compound & symmetry & case & functional & remark & result \\
\hline
rutile SnO2 & - & Ru_i migration, +3 charge state, unpaired electrons: 1 & DFT (r2SCAN) & r2SCAN's barrier changed by -0.32 eV from the smaller supercell to the larger, so it may not be converged in the cell's size; If the spin changes on the way, to 3 unpaired electrons, the barrier in r2SCAN could be as low as 1.95 eV; If the spin changes on the way, to 3 unpaired electrons, the barrier in HSE06 could be as low as 2.03 eV & migration barrier (along [1 -1 0]) 2.12 eV; upper bound on the migration barrier (in all three dimensions) 2.25 eV \\
spinel MgY2Se4 & - & (111) slab, outermost layer half a layer of Y, subsurface Mg & r²SCAN+rVV10 & - & outer atoms move out from slab middle (Y) -0.39 Å \\
hafnium selenide (HfSe3) & P2_1/m, No. 11 & (10-1) slab, outermost layer half a layer of Se, subsurface Hf, half a layer of Se and Se, from the bulk band edges & hybrid DFT (HSE06) & - & electron affinity 4.52 eV \\
LuBiB2O6 & R-3, No. 148 & V_Lu defect, in the growth environment that most promotes this defect & r²SCAN with HSE06 band edges & - & formation energy with Fermi level at valence band top (charge +1) 5.38 eV; formation energy with Fermi level at valence band top (charge -3) 8.24 eV \\
manganese nickel phosphide (Mn6Ni16P7) & Fm-3m, No. 225 & V_Ni⁰ defect, 32f site at (0.12, 0.12, 0.12), Ni-rich conditions & DFT (r2SCAN) & - & formation energy 0.83 eV \\
barium zinc arsenide (Ba3Zn2As4) & C2/m, No. 12 & V_As⁰ defect, under As-rich conditions, 4i site with fractional coordinates 0.49, 0, 0.32 & r²SCAN+rVV10 & - & unrelaxed formation energy 2.01 eV; change of net moment 0.0 μB \\
ordered Sc0.5Al0.5N & Pmc2_1, No. 26 & V_N defect, 2a position with (x, y, z) = (0, 0.18, 0.56) & DD-RSH-CAM & - & transition level above valence band (0/-1) 3.58 eV; transition level below conduction band (0/-1) 1.11 eV; transition level above valence band (-1/-2) 4.69 eV; transition level below conduction band (-1/-2) 0.01 eV \\
cerium manganese silicide (CeMn2Si2) & I4/mmm, No. 139 & (001) slab, outermost layer Si, subsurface 2 Mn & DFT (r2SCAN) & - & work function 4.99 eV \\